First-principles data

Calculations on Ca4MnFeN4 (No. 8) with PBEsol (remark: not the ground state) yield a DOS within ~0.4 eV of E_F of 0.461 states/eV per atom, a spin polarization near the Fermi level of 19.72 %, a Voigt–Reuss–Hill shear modulus of 48.11 GPa, a Hill Young's modulus E_H of 121.2 GPa, a highest Gamma-point phonon wavenumber of the calculated cell of 714.3 cm-1 and a maximum atom-resolved spin moment of 1.576 Bohr magnetons. With PBEsol, we obtain for Ca3Be2Cu2As4 (No. 164) a DOS within ~0.4 eV of E_F of 0.159 states/eV per atom, a Voigt–Reuss–Hill shear modulus of 45.08 GPa, a Hill Young's modulus E_H of 112.2 GPa, an elastic stiffness coefficient c11 of 161.3 GPa, an elastic stiffness coefficient c12 of 51.00 GPa and an elastic stiffness coefficient c13 of 37.15 GPa. With SOGGA, we obtain for Ta6Ag3Au (No. 38) a DOS within ~0.4 eV of E_F of 0.578 states/eV per atom and a ΔE_mix vs. I4/mmm Ta3Au2 and I4/mmm Ta3Ag2 of -5.035 meV per atom. With r2SCAN+D3(BJ), we obtain for W3SnS6Se2 (No. 156) a DOS within ~0.4 eV of E_F of 0.058 states/eV per atom. With PBEsol, we obtain for BaSr2ZrAl2O9 (No. 164) a DOS within ~0.4 eV of E_F of 0.632 states/eV per atom. With r2SCAN-L, we obtain for Mo5W (Cmmm) a DOS within ~0.4 eV of E_F of 0.608 states/eV per atom. Calculations on V4TiO8 (No. 12) (cell parameters taken from Al4TiO8) with PBEsol yield a DOS within ~0.4 eV of E_F of 0.589 states/eV per atom, a spin polarization near the Fermi level of 77.10 % and a maximum atom-resolved spin moment of 1.583 Bohr magnetons. With OFR2, we obtain for ScCo2In (No. 65) a DOS within ~0.4 eV of E_F of 0.500 states/eV per atom. With r2SCAN, we obtain for Sn3PbS8 (No. 89) a DOS within ~0.4 eV of E_F of 0.039 states/eV per atom. With SCAN, we obtain for Al3GaN2As2 (No. 38) a DOS within ~0.4 eV of E_F of 0.147 states/eV per atom. Calculations on NbRu2Pt (C2/m) with AM05 yield a DOS within ~0.4 eV of E_F of 0.758 states/eV per atom. With r2SCAN, we obtain for Ti2BiSb3 (No. 42) a DOS within ~0.4 eV of E_F of 0.406 states/eV per atom. With PBEsol, we obtain for zinc-blende InBi a DOS within ~0.4 eV of E_F of 0.134 states/eV per atom. With r2SCAN+D3(BJ), we obtain for TiSn3S6Te2 (No. 156) a DOS within ~0.4 eV of E_F of 0.247 states/eV per atom. With r2SCAN, we obtain for Y3InO (Pm-3m) a DOS within ~0.4 eV of E_F of 0.623 states/eV per atom. Calculations on Hf4NbMoC6 (No. 12) with PBEsol yield a DOS within ~0.4 eV of E_F of 0.267 states/eV per atom, a Voigt–Reuss–Hill shear modulus of 207.9 GPa, a Hill Young's modulus E_H of 499.5 GPa, a highest Gamma-point phonon wavenumber of the calculated cell of 695.9 cm-1, an isotropic Poisson ratio (VRH) of 0.202 and a polycrystalline P-wave velocity of 6.916 km/s. With OFR2, we obtain for Hf3VPt4 (No. 107) a DOS within ~0.4 eV of E_F of 0.849 states/eV per atom. With rVV10, we obtain for Zr2TiSnS6Se2 (No. 8) a DOS within ~0.4 eV of E_F of 0.170 states/eV per atom, a Voigt–Reuss–Hill shear modulus of 19.28 GPa, a Hill Young's modulus E_H of 49.05 GPa, a highest Gamma-point phonon wavenumber of the calculated cell of 327.1 cm-1 and an isotropic Poisson ratio (VRH) of 0.272. Calculations on Y3LuGaB3 (No. 8) with SG4 yield a DOS within ~0.4 eV of E_F of 0.685 states/eV per atom. With r2SCAN, we obtain for Ba2Zn2SiPb (No. 38) a DOS within ~0.4 eV of E_F of 0.338 states/eV per atom. With SG4, we obtain for Ti2NbZn (No. 65) a DOS within ~0.4 eV of E_F of 1.212 states/eV per atom. Calculations on HfTiNbPd (No. 35) with r2SCAN yield a DOS within ~0.4 eV of E_F of 0.924 states/eV per atom. With rev-vdW-DF2, we obtain for Ca2Ir2GaSi (No. 99) a DOS within ~0.4 eV of E_F of 0.411 states/eV per atom. Calculations on fluorite-type CoSi2 (Fm-3m) with MS-B86bl yield a DOS within ~0.4 eV of E_F of 0.311 states/eV per atom. Calculations on CaIn2Zn2 (No. 69) with HSE06 yield a DOS within ~0.4 eV of E_F of 0.342 states/eV per atom and a highest Gamma-point phonon wavenumber of the calculated cell of 228.4 cm-1. With BLYP, we obtain for Y3GeTeSe (No. 5) a DOS within ~0.4 eV of E_F of 0.346 states/eV per atom. Calculations on Sn3Si4 (R-3m) with PBEsol yield a DOS within ~0.4 eV of E_F of 0.063 states/eV per atom, a Voigt–Reuss–Hill shear modulus of 39.08 GPa, a Hill Young's modulus E_H of 97.51 GPa, an elastic stiffness coefficient c11 of 120.8 GPa, an elastic stiffness coefficient c12 of 40.06 GPa and an elastic stiffness coefficient c13 of 31.08 GPa. Calculations on Mg3TaNb2Pt6 (No. 65) with HSE06 yield a DOS within ~0.4 eV of E_F of 0.294 states/eV per atom, a highest Gamma-point phonon wavenumber of the calculated cell of 325.2 cm-1 and a ΔE_mix vs. P4/mmm MgTaPt2 and P4/mmm MgNbPt2 of -2.378 meV per atom. With mBEEF, we obtain for Ge2AsP (No. 109) a DOS within ~0.4 eV of E_F of 0.231 states/eV per atom. With r2SCAN, we obtain for Cu2HgSnS2Te2 (No. 42) a DOS within ~0.4 eV of E_F of 0.160 states/eV per atom and a highest Gamma-point phonon wavenumber of the calculated cell of 290.3 cm-1. Calculations on Mn2Ge (No. 139) with mBEEF yield a DOS within ~0.4 eV of E_F of 0.713 states/eV per atom, a spin polarization near the Fermi level of 15.70 % and a maximum atom-resolved spin moment of 3.081 Bohr magnetons. With revTPSS, we obtain for CaPd2As4 (No. 139) a DOS within ~0.4 eV of E_F of 0.341 states/eV per atom.